Computed values

Calculations on one impact of a neutral 50 eV Ar atom on amorphous Si₃N₄ bearing fluorine and NH in a rearranged geometry (incident along the normal, on a line that passes 1.77 Å from H 0.7 Å above the top and 1.30 Å from N at the top, slab at 0 K) with r²SCAN molecular dynamics (remark: not checked against measurements; one trajectory, not a mean; a learned potential made the glass) yield a θ_out of reflected Ar w.r.t. the surface normal of 8 ° and an angle through which the reflected Ar projectile is deflected from its original direction of 172 °.
Calculations on interstitial H in amorphous InGaZnO4 (cooled at 3 K/ps) (168-atom sample no. 4) with HSE06 + transition-state theory with r²SCAN prefactors (remark: a learned potential made the glass; the activation energy is too high, to judge by measurements) yield an activation energy for defect diffusion (charge +1, 100–400 °C) of 1.22 eV and a common logarithm of the pre-exponential diffusion constant D₀ in cm² s⁻¹, charge state +1, 100 to 400 °C of -1.3.
Calculations on Si-doped monoclinic ZrO₂ (P21/c) with 6.25% of cation sites substituted (epitaxial constraint: polar phase (111), biaxial strain +1%, orientation of lowest energy for this phase, 1 SQS, Zr₃₀Si₂O₆₄) with r²SCAN+rVV10 (remark: not checked against measurements; the polar phase is strongly distorted; the monoclinic phase is strongly distorted) yield an energy difference from the polar Pca2_1 film, E − E_film(Pca2_1) of 52.3 meV per formula unit.
Calculations on the gas-phase ligand-exchange reaction MoO₂Br₂ + SiCl₄ → MoO₂BrCl + SiBrCl₃ with transition-state theory with Eckart tunneling on ωB97M-V//ωB97X-D3(BJ) (remark: not checked against measurements) yield a common logarithm of the limiting high-pressure reaction probability per collision at 100 °C of -23.7, a common logarithm of the limiting high-pressure reaction probability per collision at 200 °C of -19.9, a common logarithm of the limiting high-pressure reaction probability per collision at 300 °C of -17.4 and a common logarithm of the limiting high-pressure reaction probability per collision at 400 °C of -15.6.
With DD-RSH-CAM, we obtain for As_N in h-BN a shortest As–B separation, defect charge -1 of 1.92 angstrom, an As displacement from the ideal lattice site, charge state -1 of 1.17 angstrom, a shortest As–B separation, defect charge -2 of 1.96 angstrom and an As displacement from the ideal lattice site, charge state -2 of 1.28 angstrom.
With r2SCAN, we obtain for Ge_Li in ferroelectric NbLiO₃ in R3c, rhombohedral a shortest Ge–O separation, defect charge +3 of 1.88 angstrom and a Ge displacement from the ideal lattice site, charge state +3 of 0.13 angstrom.
Calculations on the gas-phase dissociative ionization e⁻ + Os(OH)2 → Os(OH)⁺ + OH + 2 e⁻ with r²SCAN-D4//ωB97X-D3(BJ) (remark: not checked against measurements; a ground state's spin is unsure) yield a thermodynamic energy threshold E_thr at 0 K of 12.73 eV.
Calculations on one impact of a neutral 12 eV He atom on p(2×2) asymmetric-dimer model of clean Si(100) (incident along the normal, aimed at a point 0.1 Å from the middle of the widest gap between the top atoms, on a line that passes 2.00 Å from Si 1.4 Å below the top and 0.10 Å from Si 2.7 Å below the top, slab at 0 K) with r²SCAN molecular dynamics (remark: not checked against measurements; one trajectory, not a mean) yield a residual broken-bond count in the slab of 0.00.
Calculations on a surface Ni atom (bonded to 4 Si, and to C and Mo of the adsorbate; 0.1 Å above the adsorbate-free surface's top heavy atom) beside intact adsorbed Mo(CO)6 on clean (010) face of orthorhombic NiSi (Pnma, shortest axis b) (0.89 nm⁻² coverage) with r²SCAN+rVV10 (remark: the thin slab distorts; the surface is metastable, as it has a lower form; at best metastable, as a reacted form is lower; a bond of the surface opens) yield a shortest Ni-Si bond distance of 2.26 angstrom, a distance from Ni to its farthest bonded Si neighbor of 2.33 angstrom, a bond length between surface Ni and adsorbate C of 2.02 angstrom and a bond length between surface Ni and adsorbate Mo of 2.80 angstrom.
Calculations on a Ga atom (bonded to 4 O at 1.82 to 1.95 Å) in a-InGaO (In:Ga = 2:1) (quenched sample no. 2, free of defects) with r²SCAN with semicore states (remark: such values missed their lab check; a learned potential made the glass) yield a ⁷¹Ga quadrupole coupling constant (C_Q) of 27.0 MHz.
Calculations on an O atom (bonded to 2 Ga and 1 Zn; 2.86 Å from the defect) at interstitial H (charge -1; as a hydroxyl; nearest metals Ga at 2.3 Å, Ga at 2.4 Å, Ga at 2.4 Å, Ga at 2.9 Å and Ga at 3.0 Å) in a-GaZnO (Ga:Zn = 5:1) with LAK on r²SCAN geometries (remark: such values missed their lab check; a learned potential made the glass; metals trap two of the electrons, and in HSE06 such forms are almost never as stable as charge +1) yield a ¹⁷O C_Q of 4.63 MHz.
Calculations on the 180° domain wall on (21-30) in wurtzite Al0.667Sc0.333N (an IDB* with a kink every 2½ cells, whose step moves those kinks, one random arrangement of 216 sites) with r²SCAN+rVV10 yield a single-domain lattice parameter a of 3.258 angstrom and a single-domain lattice constant c of 5.015 angstrom.
Calculations on the reaction O-H* + Hf(NMe2)4 → O-Hf(NMe2)3* + HNMe2 (Hf(NMe2)4 = tetrakis(dimethylamido)hafnium) at a full inhibitor layer of methanesulfonic acid (bound by MeSO3H + OH* → CH3SO3* + H2O; 3.4 per nm²), less one molecule per cell, on amorphous SiO₂ with 4.1 OH/nm² (at a gas pressure of 10 Pa, in a 1.45 nm² simulation cell) with transition-state theory on ωB97M-V//r²SCAN+rVV10 (remark: not checked against measurements; an unconfirmed saddle; one patch of a glass that a learned potential made; the slab has a lower form; with estimated vibrations) yield a base-10 logarithm of the per-site net rate in s⁻¹ at 150 °C, assuming no competing reactions of 3.8, a base-10 logarithm of the per-site net rate in s⁻¹ at 250 °C, assuming no competing reactions of 2.2 and a base-10 logarithm of the per-site net rate in s⁻¹ at 350 °C, assuming no competing reactions of 1.0.
With PBEsol, we obtain for the Ru monomer on W(110) with a quarter of the first-layer atoms replaced by Zn (remark: the same calculation in r2SCAN+rVV10 missed its lab check on metal adatoms; the added element's arrangement is assumed) a ΔE_ads from the free atom (negative = exothermic) of -7.454 eV.
Calculations on Pca2₁ ZrO₂ with In on 12.5% and Nb on 12.5% of the cation sites (cell and ions relaxed to zero stress, single Zr₂₄In₄Nb₄O₆₄ SQS cell) with r²SCAN+rVV10 yield an average Z*_Born(In) of 3.71 e, an average Z*_Born(Zr) of 5.40 e, an average Z*_Born(Nb) of 6.27 e and an average Z*_Born(O) of -2.65 e.
Calculations on a Ga atom (bonded to 4 O; 3.66 Å from the defect) at interstitial H (charge -1; as H on metal; nearest metals Ga at 1.6 Å, Ga at 2.5 Å, In at 2.7 Å, Ga at 2.9 Å and Ga at 3.4 Å) in amorphous mixed oxide of indium, gallium and zinc in the atomic proportions 1:4:1 with r2SCAN (remark: such values missed their lab check; a learned potential made the glass; usually not the lowest form at this charge) yield a ⁷¹Ga quadrupole coupling constant (C_Q) of -7.9 MHz and a quadrupolar asymmetry parameter ηQ of 0.37.
Calculations on tetrakis(dimethylamido)hafnium adsorbed on a full inhibitor layer of ethanol (bound by EtOH + OH* → C2H5O* + H2O; 3.4 per nm²), less one molecule per cell, on amorphous MoO₃ slab with a surface OH density of 4.1 per nm², modeling the native oxide on molybdenum (at a gas pressure of 10 Pa, in a 1.46 nm² simulation cell) with transition-state theory on rev-vdW-DF2//r²SCAN+rVV10 (remark: not checked against measurements; a structure isn't fully relaxed; its electronic state is in doubt; one patch of a glass that a learned potential made; with estimated vibrations) yield a lg θeq for molecular adsorption at 250 °C, with no reactions considered of -0.5.
With ωB97X-D3(BJ), we obtain for the product complex of the gas-phase reaction Al(CH3CH(CH3)O)(CH3)2 + Si(OOH)(OSiH3)3 → Al(OOSi(OSiH3)3)(CH3)2 + CH3CH(CH3)OH (singlet; second reactant: a molecular model of a hydroperoxide; surface modeled: silica) an entropy with respect to the infinitely separated reactants (298 K, 1 bar) of -236.6 J/(mol K) and a sum of Hirshfeld charges on the atoms of the first reactant of 0.15 e.
Calculations on the reaction MoOF4 → MoF4* + O* on bare TiN(100) (1.16 nm² cell, gas at 10 Pa) with transition-state theory on optB88-vdW//r²SCAN+rVV10 (remark: r2SCAN+rVV10 missed its lab check on sticking probabilities; the product can fall back, so it assumes a further step that takes 1 s; with estimated vibrations) yield a base-10 logarithm of the per-site net rate in s⁻¹ at 150 °C, assuming no competing reactions of -11.1, a base-10 logarithm of the per-site net rate in s⁻¹ at 250 °C, assuming no competing reactions of -8.7, a base-10 logarithm of the per-site net rate in s⁻¹ at 350 °C, assuming no competing reactions of -7.4 and a base-10 logarithm of the per-site net rate in s⁻¹ at 450 °C, assuming no competing reactions of -6.4.
With TASK on r²SCAN geometries, we obtain for zinc-blende SiC (3C, F-43m) with 6.25% N substitution on the Si sublattice (3.0×10²¹ dopants/cm³) (neutral dopants in a periodic supercell, lattice constants fixed at the undoped r2SCAN values, 3m site symmetry, without SOC) (remark: not checked against measurements) a dopant-induced shift of the lowest split conduction-band-edge level in the minority spin channel of -0.122 eV, a minority-spin spectral weight of the lowest CBM sublevel of 17 %, a ΔE on doping, 2nd-lowest split CBM level (minority spin) of 0.328 eV, a spectral weight of the second-lowest-energy component of the split conduction band minimum in the minority-spin channel of 64 %, a shift on doping of the third-lowest level into which the conduction band edge splits (minority spin) of 0.517 eV and a spectral weight of the third-lowest level into which the conduction band edge splits (minority spin) of 8 %.
Calculations on the reaction Mg(acac)* + F* + Sn(acac)2(g) → Mg(acac)2* + SnF(acac)(g) at a top Mg atom (originally bonded to 5 F) on MgF₂(110) (1.58 nm² slab cell) with rev-vdW-DF2//r²SCAN+rVV10 (remark: not checked against measurements; a state may be metastable) yield a ligand-uptake reaction energy of 0.04 eV.
Calculations on Li_Zr in polar orthorhombic ZrO₂ with HSE06 yield a shortest Li–O separation, defect charge +1 of 1.95 angstrom, a Li displacement from the ideal lattice site, charge state +1 of 0.53 angstrom, a shortest Li–O separation, defect charge 0 of 1.87 angstrom, a Li displacement from the ideal lattice site, charge state 0 of 0.53 angstrom, a shortest Li–O separation, defect charge -1 of 1.95 angstrom and a Li displacement from the ideal lattice site, charge state -1 of 0.33 angstrom.
With ωB97M-V//ωB97X-D3(BJ), we obtain for bond cleavage in gaseous IrOBr₂⁻ yielding IrBr₂⁻ and a neutral O atom (remark: not checked against measurements; includes a large, rough spin-orbit shift) a fragmentation energy at 0 K of 3.81 eV.
Calculations on the reaction cyclo[C(CH3)CH2CH2CHCH]* → MeCpH* + H* on Ru(0001) (MeCpH: 1-methylcyclopentadiene) with r²SCAN+rVV10//rev-vdW-DF2 (remark: the same calculation in rev-vdW-DF2 missed its lab check) yield an activation energy from the adsorbed reactant of 0.39 eV.
Calculations on the gas-phase dissociative ionization e⁻ + Ge(O)Me2 → Ge(O)Me + CH3⁺ + 2 e⁻ with PBE0-D3(BJ)//ωB97X-D3(BJ) (remark: not checked against measurements) yield a thermodynamic energy threshold E_thr at 0 K of 12.78 eV.
Calculations on a C atom (in C8H13HfO; bonded to 3 H and C) of the adsorbed product of the step O-H* + Hf(MeCp)2Me(OMe) → O-Hf(MeCp)Me(OMe)* + MeCpH on surface-hydroxylated m-HfO₂(1̄11) (2.3 OH_t and 2.3 OH_br per nm²) (0.76 nm⁻² coverage) with HSE06 ΔSCF on r²SCAN+rVV10 geometries (remark: not checked against measurements; the product may have lower forms) yield a core-level C 1s binding-energy shift (relative to C bonded to 3 H and C in gaseous Hf(MeCp)2Me(OMe)) of -0.26 eV.
Calculations on MoI₄(a) + Si(a) → MoI₃(a) + SiI(a) on Mo₅Si₃(110) (Si-terminated) with r²SCAN+rVV10//rev-vdW-DF2 (remark: the same calculation in rev-vdW-DF2 missed its lab check) yield a barrier height from the separately adsorbed reactants of 0.64 eV.
With PBEsol, we obtain for a lone Cu adatom on two epitaxial Ir monolayers strained to the in-plane lattice of the underlying Rh(111) (remark: the added element's arrangement is assumed) a minimum adatom–Ir distance in the ground-state adsorption geometry of 2.49 angstrom, a perpendicular height over the clean surface's highest atom, in the most favorable site of 1.94 angstrom, a Bader charge at the most stable site of 0.27 e, an adatom spin moment magnitude (Hirshfeld) at the preferred adsorption site of 0.00 μ_B and a ΔE_hcp-fcc of 0.027 eV.
With r²SCAN ΔSCF on HSE06 geometries, we obtain for an O atom (bonded to 2 Si at 1.64 to 1.66 Å with an angle of 140°; 5.8 Å from the defect's centre; 1.0 Å into the amorphous SiO2 from the Si/SiO2 interface at the channel's upper face) at interstitial H (charge +1; 0.9 Å into the Si from the Si/SiO2 interface at the channel's upper face) in a stack of HfO₂/SiO₂ gate stack on Si(001) (remark: atoms' shifts narrowly missed their lab check; one small model of the interface) an O 1s core-level shift (CLS) referenced to the mean binding energy within the a-SiO₂ on the channel's upper side in the absence of the defect of -0.44 eV.
Calculations on an O atom (bonded to 1 In and 2 Ga at 1.83 to 2.32 Å) in amorphous In-Ga-Zn oxide (In:Ga:Zn = 1:2:1) (defect-free, quenched sample 4) with r²SCAN with semicore states (remark: such values missed their lab check; a learned potential made the glass) yield a ¹⁷O C_Q of 6.39 MHz.
Calculations on B-doped wurtzite AlN with B on 16.7% of cation sites ((0001) growth plane, +2% biaxial strain, disorder represented by a single quasi-random Al₄₀B₈N₄₈ supercell) with r2SCAN (remark: not checked against measurements) yield an ε11^S (static, ⊥ c) of 11.06 and a static dielectric constant along c at fixed strain of 10.30.
With rev-vdW-DF2, we obtain for the reaction Ir(acac)3* → Ir(acac)2* + acac* on Ir(211) (acac: acetylacetonate) (remark: this method missed its lab check; DFT didn't follow the whole path) an activation energy from the adsorbed reactant of 1.22 eV and a transition-state energy referenced to the vapor-phase reactant of -2.01 eV.